Formula; Space group; Case; Method; Result
MnPdSb6; C2/m; (11-1) face; DFT-r2SCAN; vacuum work function 4.4 eV
CaTa2N3; P63/mcm; -; DFT-r2SCAN; "D_calc 10.92 g/cm^3; energy relative to competing phases 47 meV/atom; cohesion energy 6.77 eV per atom; D(E_F) 0.03 per eV per atom"
Er2Pt2O7; Fd-3m; -; DFT-r2SCAN; V/N 12 Å³/atom
Cd5Al2Te8; I-4m2; -; MPB, on r²SCAN+rVV10 with the gap of HSE06; min. wavelength for anomalous dispersion (negative β_2) in a waveguide 849 nm
wurtz-stannite Li2CdGeO4; -; (010) face; DFT-r2SCAN; valence band maximum below the vacuum level 6.4 eV
CsCuSe2; P21/c; -; DFT-r2SCAN; "D_calc 4.35 g/cm^3; energy relative to competing phases 70 meV/atom; cohesion energy 3.07 eV per atom"
Pt7Sb; Fm-3m; -; DFT-r2SCAN; total magnetic moment per atom 0.0 μB per atom
Cr2Ru; I4/mmm; -; DFT-PBEsol; V/N 12 Å³/atom